Simulation summary

Within optB88-vdW, a (100)-oriented surface of AsPSr2Zn (Cmc21, #36) (4.2 Å film) is found to have a VBM depth below vacuum of 3.05 eV. An isolated sheet of HNbPo2 (R3m, #160) (1 layer) was studied in HISS, where its VBM depth below vacuum equals 4.82 eV. A (10-10)-oriented surface of CrI6LiRb2 (P-3m1, #164) (20.5 Å film) was studied in HISS, where its VBM depth below vacuum equals 6.18 eV. A (11-20)-oriented surface of Cd2P2Ra (P-3m1, #164) (11.0 Å film) was studied in BEEF-vdW, where its VBM depth below vacuum equals 4.04 eV. Within HSE06, a (100) film of BeCN2 (about 9 Å thick (on the ordered crystal's own axes), with Si for the outermost C) is found to have a VBM depth below vacuum of 5.48 eV. Within PBEsol, a (100)-oriented surface of O8Sr3V2 (C2, #5) (13.1 Å film) is found to have a VBM depth below vacuum of 5.67 eV. A (11-20)-oriented surface of Lu2Te3 (R-3, #148) (11.0 Å film) was studied in optB88-vdW, where its VBM depth below vacuum equals 5.67 eV. An isolated sheet of orthorhombic P2Si (Pnma, #62) (3 layers) was studied in PBEsol+D3(BJ), where its VBM depth below vacuum equals 5.56 eV. An isolated sheet of ClHOTh (R-3m, #166) (3 layers) was studied in r²SCAN, where its VBM depth below vacuum equals 8.03 eV. The (100) surface of Hg2ZnSTe2 (I-4m2) (6.5 Å film) was studied in HSE06, where its VBM depth below vacuum equals 5.46 eV. Within vdW-DF, the (11-20) surface of Al2BPAs2 (P3m1) (9.4 Å film) is found to have a VBM depth below vacuum of 4.88 eV. A (11-20)-oriented surface of Ge4S3SnTe2 (R3m, #160) (8.1 Å film) was studied in r²SCAN, where its VBM depth below vacuum equals 4.92 eV. A (010)-oriented surface of FLuO3Se (P21/m, #11) (13.8 Å film) was studied in HSE06, where its VBM depth below vacuum equals 7.61 eV. A (100)-oriented surface of AgCuIn2Te4 (I-42m, #121) (12.6 Å film) was studied in PBEsol, where its VBM depth below vacuum equals 5.07 eV. Within PBEsol, a (010)-oriented surface of AlLaO3 (C2/c, #15) (9.8 Å film) is found to have a VBM depth below vacuum of 5.38 eV. A (110)-oriented surface of Al2As3In (Cmc21, #36) (12.3 Å film) was studied in r²SCAN, where its VBM depth below vacuum equals 5.48 eV.